We ran r2SCAN meta-GGA on an O atom (bonded to 1 Ga and 2 Zn; 3.46 Å from the defect) at an O vacancy holding one H (charge -1; as H on metal; the missing O was bonded to 1 In and 3 Zn; nearest metals Zn at 1.6 Å, Zn at 1.8 Å, In at 2.0 Å, Zn at 2.1 Å and Zn at 3.5 Å) in In-Ga-Zn oxide (amorphous, 1:1:4 metal atomic ratio) (remark: such values missed their lab check; a learned potential made the glass; it may ionize in a larger cell; metals trap two of the electrons, and in HSE06 such forms are almost never as stable as charge +1) and found that its ¹⁷O quadrupole coupling C_Q (eQV_zz/h) is 5.01 MHz and its electric field gradient asymmetry parameter is 0.73.